r²SCAN predicts that rhombohedral Mg2Ni3As (R-3m, no. 166) has a volume per atom of 13.4 Å^3/atom.
r²SCAN gives monoclinic WGaP (C2, no. 5) (ε_biax = +4.5% in the (001) plane) a longest P–neighbour distance in the first coordination sphere of 3.209 Å and a strain along the (001) plane normal of -2.701 %.
GGA-PBEsol gives CuPt-ordered GaP0.5As0.5 (at 2 GPa) a lowest zone-center optical phonon frequency (negative if imaginary) of 64.86 cm-1.
r2SCANh gives ZnMn2TiO6 (R3) a net magnetization of 0.20 μ_B/atom.